Simulation summary

Q: What does HISS give for B2 CuPd (Pm$\bar{3}$m, No. 221) (-1.5% biaxial (111) strain at constant perpendicular cell length)?
A: The density of states within about 0.2 eV of the Fermi level is 0.176 states/eV per atom, the mean Fermi velocity is 11.05 10⁵ m/s, the energy relative to the unstrained cell is 7.339 meV/atom and the mean in-plane stress, positive in tension is -6.003 GPa.

Task: estimate the PBEsol result for Y2GaAg (Fm-3m).
Answer: density of states within about 0.2 eV of the Fermi level 0.839 states/eV per atom, mean Fermi velocity 2.389 10⁵ m/s, Drude plasma energy (mean over directions) 2.705 eV and resistivity times mean free path, ρλ (mean over directions) 21.05 10⁻¹⁶ Ω m²

Q: What does WC give for CdO$_{2}$Sr (P4/mmm, No. 123) (constrained to the SrCuO$_{2}$ lattice)?
A: The density of states within about 0.2 eV of the Fermi level is 0.149 states/eV per atom.

Q: What does LDA give for MgRuAs (P-62m)?
A: The density of states within about 0.2 eV of the Fermi level is 0.417 states/eV per atom.

Task: estimate the r²SCAN+rVV10 result for Al$_{2}$BCHf$_{4}$ (P$\bar{3}$m1, No. 164).
Answer: density of states within about 0.2 eV of the Fermi level 0.411 states/eV per atom

Task: estimate the PBEsol result for BaCoFeP$_{2}$ (I$\bar{4}$m2, No. 119).
Answer: density of states within about 0.2 eV of the Fermi level 0.445 states/eV per atom, shear modulus (Hill average) 68.04 GPa, Young's modulus (Hill average) 167.0 GPa, elastic constant C11 217.3 GPa, elastic constant C12 63.77 GPa and elastic constant C13 60.33 GPa

Task: estimate the AM05 result for CNTiV (R3m, No. 160) (under 7.5 GPa pressure).
Answer: density of states within about 0.2 eV of the Fermi level 0.395 states/eV per atom and mean Fermi velocity 4.521 10⁵ m/s

Q: What does BEEF-vdW give for AgCuSb (F$\bar{4}$3m, No. 216) ((001) in-plane biaxial strain of -4.5%)?
A: The density of states within about 0.2 eV of the Fermi level is 0.373 states/eV per atom, the mean Fermi velocity is 8.690 10⁵ m/s and the mean in-plane stress, positive in tension is -3.396 GPa.

Q: What does r²SCAN give for CoLuOP (P4/nmm, No. 129) ((001) in-plane biaxial strain of +1.5%)?
A: The density of states within about 0.2 eV of the Fermi level is 0.211 states/eV per atom, the spin polarisation near the Fermi level is 30.43 %, the largest spin moment on one atom is 0.584 μB, the energy relative to the unstrained cell is 4.995 meV/atom and the mean in-plane stress, positive in tension is 3.823 GPa.

Task: estimate the r²SCAN result for AlBTa (Cmcm, No. 63) (constrained to the MoAlB lattice).
Answer: density of states within about 0.2 eV of the Fermi level 0.315 states/eV per atom, Drude plasma energy (mean over directions) 5.311 eV and resistivity times mean free path, ρλ (mean over directions) 11.90 10⁻¹⁶ Ω m²

Task: estimate the HSE06 result for Ag$_{2}$CuMo$_{2}$ (I4mm, No. 107) (under 4 GPa pressure).
Answer: density of states within about 0.2 eV of the Fermi level 0.533 states/eV per atom

Q: What does r²SCAN+SOC give for Ga$_{4}$IrLa$_{2}$Pd (Amm2, No. 38)?
A: The density of states within about 0.2 eV of the Fermi level is 0.562 states/eV per atom.